| crystal | symmetry | theory | surface energy for the energetically favored orientation and termination [J/m^2] | work function ϕ of the energetically favoured termination of the easiest-to-form crystal face [eV] |
|---|---|---|---|---|
| Hf2Zr2C3 | C2/c | r2SCAN meta-GGA | 1.95 | 3.42 |
| PdSb2 | No. 205 | r2SCAN+rVV10 | 0.56 | 4.63 |
| Pd5Te | No. 12 | r2SCAN meta-GGA | 0.78 | 4.78 |
| ScRuP | No. 189 | r2SCAN meta-GGA | 1.58 | 3.43 |